Computed values

- MnB2VO6 (R-3), +2.25% shear strain between [11-20] and [1-100]: PBEsol mean distance to the closest neighbouring atom 1.508 Å, min. B–1NN distance 1.381 Å, maximum distance from B to its first-shell neighbors 1.386 Å
- Fe2RuPd2Ni3 (Pmm2): LAK D(E) averaged from about 0.2 eV below to about 0.2 eV above EF 0.481 states/eV per atom, spin polarization near the Fermi level -40.04 %, largest on-site spin moment 3.372 Bohr magnetons
- Sb3GaSe4Te2, two-dimensional (2D) nanosheet, ε_biax = +0.5% in plane: PBE (remark: doubtful) electron affinity 4.62 eV
- LiH (Fm-3m), -3% uniaxial strain along [110]: PBE+D3(BJ) strain energy per atom 2.400 meV per atom, uniaxial stress σ (positive in tension) -3.611 GPa